Simulation summary

| Formula | Symmetry | System | Theory | Remark | Result |
|---|---|---|---|---|---|
| CSiO4 | P321 | - | PBEsol | - | hole mass (harmonic mean over directions) 1.635 m_e |
| GeSi2N4 | P21/m | +1% [001] uniaxial strain | GFN1-xTB (tight binding) | - | hole mass (harmonic mean over directions) 2.141 m_e; energy relative to the unstrained cell 0.776 meV/atom; uniaxial stress, positive in tension 2.111 GPa |
| Rb2Te | P63/mmc | - | revPBE+D3(BJ) | - | hole mass (harmonic mean over directions) 0.523 m_e |
| Ge3Si3N8 | Pm | - | PBE | - | hole mass (harmonic mean over directions) 1.337 m_e |
| CsPbF3 | Pm-3m | lattice parameters set to CsCaF3 values | PBE | doubtful | hole mass (harmonic mean over directions) 0.248 m_e |
| HfWO5 | Pmn21 | - | PBE | doubtful | hole mass (harmonic mean over directions) 4.114 m_e |
| ScPb2BiO6 | Imm2 | - | PBE | - | hole mass (harmonic mean over directions) 0.952 m_e |
| Ge2N2O | Cmc21 | +2.4% uniaxial strain along [001], other dimensions held | PBE+D3 | doubtful | hole mass (harmonic mean over directions) 1.491 m_e |
| Ge6SeTe5 | Cm | - | LDA | - | hole mass (harmonic mean over directions) 0.145 m_e; shear modulus (Hill average) 32.98 GPa; Young's modulus (Hill average) 79.84 GPa; Poisson's ratio (Hill average) 0.211; longitudinal speed of sound in a polycrystal 3.781 km/s |
| In3GaAlP5 | Imm2 | - | PBEsol | - | hole mass (harmonic mean over directions) 0.191 m_e |
| beta-Ge3N4 | - | under biaxial strain of +1% in the (0001) plane | BLYP | doubtful | hole mass (harmonic mean over directions) 4.481 m_e |
| Pb2TiSnO6 | P4/mmm | - | r²SCAN | - | hole mass (harmonic mean over directions) 0.538 m_e |